{"compound": "rutile SnO₂", "system": "Au_{Sn}, chemical potentials referenced to the elemental phases", "method": "HSE06 hybrid DFT", "remark": "a lower state may be missing; not checked against measurements", "formation energy with Fermi level in mid gap [eV]": 6.53, "most stable charge with Fermi level in mid gap [e]": 1, "formation energy with Fermi level at valence band top (charge +1) [eV]": 5.09, "formation energy with Fermi level at valence band top (charge 0) [eV]": 6.97, "formation energy with Fermi level at valence band top (charge -1) [eV]": 9.54}
{"compound": "cyclo[CCHCHCHCH]* ⟶ CHCHCHCCH* on HfN(100) with mixed Hf/N termination", "method": "optB88-vdW//rev-vdW-DF2", "remark": "not checked against measurements; the program warned about an electronic state", "reaction energy (each species adsorbed separately) [eV]": 1.04}
{"compound": "beta-Si₃N₄", "space_group": "P6₃/m", "system": "C_{N}, N sublattice position coordinated by 3 Si atoms, mean separation 1.73 Å, total spin magnetization 0 μB (charge state +1), 1 μB (charge state 0)", "method": "r2SCAN meta-GGA", "remark": "this method missed its lab check", "transition level above valence band (+1/0) [eV]": 0.31, "transition level below conduction band (+1/0) [eV]": 4.68}
{"compound": "the gas-phase ion-pair formation e⁻ + dmp → (CH3)2NCH2CH2⁺ (rearranged) + CH2⁻ + e⁻", "system": "parent molecule: 3-dimethylaminopropyl radical", "method": "ωB97M-V//ωB97X-D3(BJ)", "remark": "not checked against measurements", "thermochemical threshold energy at 0 K [eV]": 8.22}
{"compound": "crystalline germanium (Fd-3m) doped to 1.4×10²¹ cm⁻³ with substitutional carbon (3.12 atomic percent)", "system": "periodic neutral impurities, r2SCAN lattice of the undoped host, spin-orbit coupling neglected, conduction band minimum taken at the L point", "method": "HSE06 on r²SCAN geometries", "remark": "not checked against measurements", "band velocity relative to the undoped band's (corrected for the array's band folding, conduction band, at the level that one electron per dopant would reach)": 0.94, "spectral weight kept by the unfolded band (conduction band, at the level that one electron per dopant would reach) [%]": 80, "share of the band on C (conduction band, at the level that one electron per dopant would reach) [%]": 5.0, "share of the band on the replaced atom before doping (conduction band, at the level that one electron per dopant would reach) [%]": 3.1}
{"compound": "cubic ScAl₃", "space_group": "Pm3̄m", "system": "L1_2 structure, uniaxial tension along [110], all other stress components relaxed", "method": "r2SCAN meta-GGA", "distance between the Al-Sc neighbours that the load stretches most (at 0% tensile strain) [Å]": 2.887, "distance between the Al-Sc neighbours that the load stretches most (at 1% tensile strain) [Å]": 2.916, "distance between the Al-Sc neighbours that the load stretches most (at 2.5% tensile strain) [Å]": 2.959, "distance between the Al-Sc neighbours that the load stretches most (at 5% tensile strain) [Å]": 3.031, "distance between the Al-Sc neighbours that the load stretches most (at 7.5% tensile strain) [Å]": 3.104, "distance between the Al-Sc neighbours that the load stretches most (at 10% tensile strain) [Å]": 3.176}
{"compound": "hydroxylated monoclinic HfO2(-111), with 2.3 terminal OH and 2.3 bridging OH per nm²", "system": "band of the O-C stretch of C bonded to Mo and O (the higher in wavenumber of 2 such; one mode per cell) at the reacting site after the step Mo(CO)6 → Mo(CO)5* + CO, 1.3 nm² cell", "method": "r²SCAN+rVV10", "remark": "not checked against measurements; the product may have lower forms", "infrared intensity (per cell, field normal to the surface) [km/mol]": 520}
{"compound": "α-BeO", "system": "Cr_{Be}, defect charge -1, spin magnetic moment 5 μB", "method": "PBEsol (partly with r²SCAN force constants) + T-matrix", "remark": "not checked against measurements; the defect's scattering is probably a little low; a weak resonance can come from the cell's size; leaves out scattering by the defect's spin or reorientation", "resonant phonon-scattering frequency [THz]": 3.9}